{"compound": "alpha-Al2O3", "space_group": "R-3c", "system": "interstitial Rh, charge 0, spin 1/2, about C1 symmetry, nucleus: O with 4 Al at 1.82 to 2.20 Å and 1 Rh at 2.10 Å, 2.1 Å from the atom with the most spin", "method": "DD-PBE0 on HSE06 geometries", "¹⁷O A_iso [MHz]": -35.7, "A_dip(¹⁷O) (A∥ = A_iso + 2A_dip) [MHz]": -10.0, "¹⁷O quadrupole coupling constant [MHz]": 1.38, "spin-up minus spin-down electron count in the atom's Voronoi cell [electrons]": 0.058}
{"compound": "m-zirconium dioxide", "system": "Al–vacancy complex (AlZr–VO), charge +2, spin 1/2, on the O site with 3 Zr at a mean 2.09 Å, about C1 symmetry, nucleus: O with 1 Al at 1.85 Å and 2 Zr at 2.09 to 2.20 Å, 2.38 Å from the atom with the most spin", "method": "r2SCAN on HSE06 geometries", "remark": "in a test radical the isotropic part was over 25% off the all-electron value", "¹⁷O A_iso [MHz]": -40.2, "A_dip(¹⁷O) (A∥ = A_iso + 2A_dip) [MHz]": -23.3}
{"compound": "rutile tin dioxide", "space_group": "P4_2/mnm", "system": "Ta–Zn complex (TaSn–ZnSn), charge 0, spin 1/2, about Cs symmetry, nucleus: O with 2 Sn at 2.14 to 2.17 Å and 1 Zn at 2.27 Å, with the most spin", "method": "PBEsol on HSE06 geometries", "¹⁷O A_iso [MHz]": -19.8, "A_dip(¹⁷O) (A∥ = A_iso + 2A_dip) [MHz]": -75.2, "¹⁷O quadrupole coupling constant [MHz]": -4.82, "spin-up minus spin-down electron count in the atom's Voronoi cell [electrons]": 0.529}
{"compound": "magnesium oxide", "system": "Rh at the Mg position (RhMg), charge +2, spin 1/2, about D4h symmetry, nucleus: O with 6 Mg at 2.05 to 2.13 Å, 4.68 Å from the atom with the most spin, mean of 8 alike", "method": "HSE", "¹⁷O A_iso [MHz]": -0.25, "A_dip(¹⁷O) (A∥ = A_iso + 2A_dip) [MHz]": -0.39, "¹⁷O quadrupole coupling constant [MHz]": -0.30, "asymmetry of the EFG tensor": 0.54, "spin-up minus spin-down electron count in the atom's Voronoi cell [electrons]": 0.002, "local p-channel spin population (PAW-sphere projection) [electrons]": 0.001}